Simulation summary

DD-PBE0 on HSE06 geometries predicts that interstitial Fe next to interstitial H in diamond cubic Si (Fd-3m) (charge 0, spin 3/2, about Cs symmetry, nucleus: Si with 4 Si at 2.36 to 2.39 Å, 2.94 Å from the atom with the most spin) has an atomic spin population (Voronoi partitioning) of -0.001 electrons.